Simulation summary

Fe₇GaN₂ (Fm3̄m), neutral nitrogen vacancy (V(N)), 40-atom cell by SCAN+rVV10 (remark: doubtful) → net spin moment of the cell 71.77 μB
rhombohedral Al₄C₃ (R3̄m), chromium substituting for aluminum (Cr(Al)) (4-fold site), 1 in 36 by r²SCAN → net spin moment of the cell 3 μB, largest spin moment on one atom 2.276 μB
chalcopyrite AgAlSe₂, nickel substituting for silver (Ni(Ag)), 1 in 8 by r²SCAN → net spin moment of the cell 0.997 μB, largest spin moment on one atom 0.893 μB
ordered Zr₀.₅Ti₀.₅Se₂ (P2/m), gadolinium substituting for titanium (Gd(Ti)), 1 in 4 by HSE06+D3(BJ) → net spin moment of the cell 6.92 μB, largest spin moment on one atom 7.007 μB
RuAl₃ (P4₂/mnm), silicon substituting for aluminum (Si(Al)) (9-fold site), 1 in 24 by M06-SX (remark: doubtful) → net spin moment of the cell 0.000 μB, largest spin moment on one atom 0.000 μB
ordered Cs₀.₅Na₀.₅C (Pbcm), neutral carbon vacancy (V(C)) (5-fold site), 32-atom cell by LDA (remark: doubtful: a label or description may not fit the structure that was computed) → net spin moment of the cell 2 μB
NaBaGaF₆ (P312), neutral copper at an interstitial site (Cuᵢ), 27-atom cell by PBEsol → net spin moment of the cell 1 μB, largest spin moment on one atom 0.404 μB
Cu3Au-type CrPt₃, indium substituting for chromium (In(Cr)), 1 in 8 by EV93 (remark: doubtful) → net spin moment of the cell 19.12 μB
AlPSSe₃ (P1), iodine substituting for sulfur (I(S)), 1 in 8 by r²SCAN → net spin moment of the cell 1 μB, largest spin moment on one atom 0.245 μB
Mg₃V₂O₈ (Cmce), silver substituting for magnesium (Ag(Mg)) (site 2 of 2), 1 in 6 by Hartree-Fock → net spin moment of the cell 1 μB, largest spin moment on one atom 0.814 μB
AgGa₂S₃I (Cm), phosphorus substituting for sulfur (P(S)) (next to 2 Ag and 2 Ga), 1 in 15 by LDA → net spin moment of the cell 1 μB, largest spin moment on one atom 0.475 μB
cubic CrN, ruthenium substituting for chromium (Ru(Cr)), 1 in 16 by HSE06 (remark: not the ground state) → net spin moment of the cell 44 μB, largest spin moment on one atom 2.869 μB
Ga₂Te₅ (I4/m), manganese substituting for tellurium (Mn(Te)) (4-fold site), 1 in 20 by PBEsol → net spin moment of the cell 5 μB, largest spin moment on one atom 4.437 μB
NiZrGeAs (P4/nmm), platinum substituting for nickel (Pt(Ni)), 1 in 8 by r²SCAN (remark: doubtful: two programs disagree under PBEsol) → net spin moment of the cell 3.185 μB
chalcopyrite AgAlS₂, platinum substituting for silver (Pt(Ag)), 1 in 8 by r²SCAN → net spin moment of the cell 1 μB, largest spin moment on one atom 0.532 μB
Cs2SbOF5 (I4mm), neutral F vacancy (3-fold site), 36-atom cell by r2SCAN+D4 → net spin moment of the cell 1 μB, largest spin moment on one atom 0.313 μB
Ga₂B₃N₅ (Cm), neutral gallium vacancy (V(Ga)) (site 2 of 2), 30-atom cell by optB86b-vdW (remark: doubtful: the moment doesn't fit the electron count, so bands are partly filled on this k-mesh) → net spin moment of the cell 1.417 μB, largest spin moment on one atom 0.398 μB
Y3CuSiSe7 (P63), neutral Y vacancy, 24-atom cell by PBEsol (remark: doubtful: the moment doesn't fit the electron count, so bands are partly filled on this k-mesh) → net spin moment of the cell 0.546 μB, largest spin moment on one atom 0.138 μB
Y₂C₃N₆ (C2/m), gallium substituting for carbon (Ga(C)) (site 1 of 2), 1 in 9 by r²SCAN → net spin moment of the cell 1 μB, largest spin moment on one atom 0.289 μB
ordered Sn₀.₂₅Ge₀.₅Si₀.₂₅O₂ (Cmmm), neutral germanium vacancy (V(Ge)), 24-atom cell by r²SCAN → net spin moment of the cell 4 μB, largest spin moment on one atom 0.522 μB
NaLiBa2H6 (P4/mmm), Ca substituting for Na, 1 in 4 by MVS (remark: doubtful) → net spin moment of the cell 0.206 μB, largest spin moment on one atom 0.015 μB
PdF4 (I41md), Au substituting for Pd, 1 in 8 by SOGGA → net spin moment of the cell 0.999 μB, largest spin moment on one atom 0.359 μB
TiSn3S8 (R-3m), P substituting for S (next to 2 Sn and 1 Ti), 1 in 16 by r²SCAN → net spin moment of the cell 1 μB, largest spin moment on one atom 0.333 μB
MgVO₂ (C2/m), yttrium substituting for magnesium (Y(Mg)), 1 in 8 by LDA (VWN) (remark: doubtful: the moment doesn't fit the electron count, so bands are partly filled on this k-mesh) → net spin moment of the cell 0.849 μB, largest spin moment on one atom 1.971 μB
BaMgB₂O₅ (C2), rubidium substituting for barium (Rb(Ba)), 1 in 6 by optB86b-vdW (remark: doubtful: the moment doesn't fit the electron count, so bands are partly filled on this k-mesh) → net spin moment of the cell 0.872 μB, largest spin moment on one atom 0.074 μB
AgCoF₄ (Cmmm), zinc substituting for cobalt (Zn(Co)), 1 in 4 by PBEsol (remark: not the ground state; doubtful: the moment doesn't fit the electron count, so bands are partly filled on this k-mesh) → net spin moment of the cell 10.81 μB, largest spin moment on one atom 2.841 μB
ordered Ga₁.₅Al₀.₅Se₀.₅Te₂.₅ (Cm), antimony substituting for selenium (Sb(Se)), 1 in 5 by r²SCAN → net spin moment of the cell 1 μB, largest spin moment on one atom 0.350 μB
Sr₄AuN₂I (R3̄m), neutral gold vacancy (V(Au)), 32-atom cell by LDA (remark: doubtful: a missing or small moment may come from starting with too little spin, or none) → net spin moment of the cell 0.000 μB, largest spin moment on one atom 0.000 μB
CsK₂CoO₂ (I4/mmm), neutral oxygen vacancy (V(O)), 30-atom cell by PBEsol → net spin moment of the cell 10 μB, largest spin moment on one atom 1.649 μB
Pd₅Au₂Cu (Pbam), nickel substituting for palladium (Ni(Pd)) (site 3 of 3), 1 in 20 by HSE06 (remark: doubtful) → net spin moment of the cell 0.046 μB
Cu2CdSiS4 (Pmn21), Co substituting for Cd, 1 in 4 by r2SCAN+rVV10 → net spin moment of the cell 3 μB, largest spin moment on one atom 2.401 μB
CsCaSbCl₆ (P312), lead substituting for antimony (Pb(Sb)), 25% Pb by PBEsol+D3(BJ) → net spin moment of the cell 0.999 μB, largest spin moment on one atom 0.192 μB